Simulation summary

According to r2SCAN with half a core hole, an O atom (of a hydroxyl; neighbours In at 2.15 Å (which has 6 O), In at 2.19 Å (5 O), Zn at 2.42 Å (5 O); H at 0.985 Å; 0.98 Å from the defect) at interstitial H (charge +1; as a hydroxyl; nearest metals In at 2.4 Å, In at 2.6 Å, Ga at 2.6 Å, Ga at 2.6 Å and Zn at 2.7 Å) in amorphous oxide with a metal composition of In:Ga:Zn = 3:2:1 (remark: such values missed their lab check; a learned potential made the glass) has an O K-edge absorption onset shift relative to the same atom without the defect of 1.56 eV and a shift in the center of gravity of the O K-edge absorption relative to the same atom without the defect of 1.00 eV.
At the r2SCAN with a full core hole level, an O atom (of a hydroxyl; neighbours Zn at 1.99 Å (which has 4 O), Zn at 2.13 Å (4 O), In at 2.29 Å (6 O); H at 0.989 Å; 0.99 Å from the defect) at interstitial H (charge +1; as a hydroxyl; nearest metals Zn at 2.5 Å, Zn at 2.5 Å, In at 2.7 Å, In at 2.9 Å and Zn at 3.1 Å) in amorphous In-Zn oxide (In:Zn = 1:2) (remark: such values missed their lab check; a learned potential made the glass; includes a lasting rearrangement of the glass) shows an O K-edge absorption onset shift relative to the same atom without the defect of 1.79 eV and a shift in the center of gravity of the O K-edge absorption relative to the same atom without the defect of 1.25 eV.